Calculated properties

With PBEsol, we obtain for Pd3CuIn (space group C2/c) a density of states N(E) averaged over approximately EF ± 0.4 eV of 0.428 states/eV per atom. With BEEF-vdW, we obtain for inverse perovskite Sr3SnO a V/N of 28.1 Å³ per atom. With rev-vdW-DF2, we obtain for HfMoTa2O8 (space group P2/m) ((2+2) SL) a density of states N(E) averaged over approximately EF ± 0.4 eV of 0.233 states/eV per atom. Calculations on ScGaNb2O8 (space group P-1) ((2+2) SL) with r2SCAN (remark: doubtful) yield a directional harmonic mean hole mass ⟨1/mh*⟩⁻¹ of 2.980 m_e. Calculations on Hf2Zr4Pt3Rh3 (space group Pmmm) ((1+1) SL) with vdW-DF2 yield a calculated E_gap of 0.00 eV. In experiments on NbS2 (phase not stated), the density is 4.4 g/cm³. Calculations on NbS2 (niobium disulphide) (space group P6_3/mmc) with r2SCAN+D3(BJ) yield a crystal density of 4.549 g/cc, a mean nearest-neighbour distance of 2.472 Å, a lattice parameter a of 3.351 Å, a unit-cell edge length c of 23.57 Å and a mean nearest-neighbour (NN) distance of niobium for a coordination number of 6 of 2.472 Å. Calculations on LuIrAl2 (space group Cmcm) with MACE-MPA-0 (machine-learned potential) yield a Debye temperature derived from elastic moduli of 270.4 K. With B3LYP, we obtain for AlSbGa2Se4Te2 (space group R3m) ((1+1) SL) a calculated E_gap of 0.82 eV.